| Crystal | System | Method | Remark | ¹⁷O quadrupole coupling C_Q (eQV_zz/h) [MHz] |
|---|---|---|---|---|
| amorphous In-Ga-Zn oxide (In:Ga:Zn = 2:3:1) | O atom (bonded to 1 Ga and 2 Zn; 2.96 Å from the defect) at an O vacancy (charge 0; the missing O was bonded to 2 In and 1 Ga; nearest metals Ga at 1.5 Å, In at 1.7 Å, In at 2.5 Å, Ga at 2.8 Å and Zn at 3.1 Å) | HSE06 on r2SCAN geometries | such values missed their lab check; a learned potential made the glass | 5.88 |